Calculated properties

When Al2BiSbO8 [Cmmm] is calculated with DFT (PBEsol), the average volume per atom is 10.8 Å^3/atom.